First-principles data

Crystal & Space group & System & Functional & Remark & Result \\
\hline
ordered Hf0.5Zr0.5O2 & Pc & oxygen vacancy (VO), modeled as an ordered alloy & DFT-r2SCAN & - & transition level ε(+2/+1) measured from the VBM 2.94 eV; transition level ε(+1/0) measured from the VBM 3.09 eV; acceptor ionization energy (0/-1) 4.26 eV; transition level ε(-1/-2) measured from the VBM 4.48 eV \\
ordered Mg0.8Hg0.2S & R3m & nitrogen on the sulfur site (NS), 3a (0, 0, 0.15), allowed μi giving the lowest defect ΔHf & r²SCAN with HSE06 band edges & further charges may be stable & ΔHf (EF = E_VBM + Eg/2) 3.45 eV \\
NiCoCr4S8 & F-43m & (100) surface, ending in Ni over Cr2S4, from the bulk band edges & DFT-HSE06 & - & E_vac − E_CBM 4.9 eV \\
YbSn3 & Pm-3m & (100) surface, ending in YbSn over 2 Sn & DFT-r2SCAN & - & work function φ 3.2 eV \\
GaSr6N & C2/m & - & r²SCAN+rVV10 & - & shortest Sr–N bond length 2.61 Å; shortest Sr–Ga bond length 3.27 Å \\
MgCaB14 & Imma & aluminum on the boron site (AlB), lattice site 16j, frac. coords. 0.16 0.06 0.84, grown under conditions where the defect forms most readily & r²SCAN with HSE06 band edges & - & defect formation energy of the +2 charge state for EF at the valence band edge 4.07 eV; defect formation energy of the +1 charge state for EF at the valence band edge 3.42 eV; defect formation energy of the 0 charge state for EF at the valence band edge 3.89 eV \\
BeSe & P4_2/mnm & (100) facet, Be termination above Se & DFT-r2SCAN & - & displacement of surface beryllium atoms away from the middle of the slab -0.56 Å \\
Cd2TeSe & I-42d & Te on Cd's site, in the growth that favours it most & r²SCAN+rVV10 with HSE06 band edges & - & ΔHf (EF = E_VBM + Eg/2) 1.59 eV \\